Computed values

formula & space group & case & theory & remark & highest optical phonon frequency at Γ [cm^-1] \\
\hline
half-Heusler ScRhTe & - & - & DFT-PBEsol & without LO-TO splitting & 228 \\
MgSc$_2$GeO$_6$ & No. 164 & biaxial ε$_∥$ = +0.8%, (0001) plane & GAM & without LO-TO splitting & 729 \\
HfTaGa & Ima2 & - & MACE-MPA-0 (machine-learned potential) & without LO-TO splitting & 197 \\
NaBeAs & P4/nmm & - & DFT-HSE06 & without LO-TO splitting & 549 \\